Calculated properties

[r²SCAN] PtGe3P2 [P1, no. 1]: average Bader volume of Pt = 21.2 Å3, average Bader volume of Ge = 16.6 Å3, average Bader volume of P = 20.1 Å3
[r²SCAN] Ti6MoPd [I4/mmm, no. 139]: 3d-projected electron count per Ti site in the occupied bands = 2.9, centroid of the occupied Ti 3d PDOS (E_F = 0) = -1.23 eV, 4d-projected electron count per Mo site in the occupied bands = 5.7, centroid of the occupied Mo 4d PDOS (E_F = 0) = -1.63 eV, 4d-projected electron count per Pd site in the occupied bands = 9.1, centroid of the occupied Pd 4d PDOS (E_F = 0) = -4.24 eV
[r²SCAN] KBaPO4 [Pnma]: Pugh's ratio B/G = 1.97, v_l = 4.98 km s⁻¹, shear wave velocity = 2.74 km s⁻¹, average sound velocity = 3.06 km s⁻¹, Debye temperature (Θ_D) = 364 K, κ_ph,min = 0.93 W/(m K)
[r2SCAN+rVV10] copper(II) selenite [C2/m, no. 12]: heat of formation = -0.8 eV/atom [expt.: CuSeO3 (phase not stated): formation enthalpy -386.9 kJ/mol (single crystal, 298.15 K, solution calorimetry)]
[HSE06] Sr3NiTa2O9 [P-3m1]: largest absolute integrated magnetization in any Ni atomic sphere = 1.73 μ_B
[r²SCAN] Hf2Be2Tl [Cmmm, no. 65]: ⟨q_Bader⟩(Hf) = 1.21 e, ⟨q_Bader⟩(Be) = 0.29 e, ⟨q_Bader⟩(Tl) = -1.43 e
[r²SCAN] CsTl2ZnF5 [I4/mcm, no. 140]: average electron effective mass = 0.50 m₀
[r²SCAN] Ta2Ni5 [Ibam, no. 72]: intraband plasma frequency = 2.52 eV, rms band velocity at the Fermi level = 1.77 ×10⁵ m/s, interconnect figure of merit ρλ = 15.4 ×10⁻¹⁶ Ω m², smallest principal plasma frequency = 2.12 eV, largest principal plasma frequency = 2.92 eV, product of bulk resistivity and mean free path (ρ_0λ) along the optimal axis = 12.9 ×10⁻¹⁶ Ω m²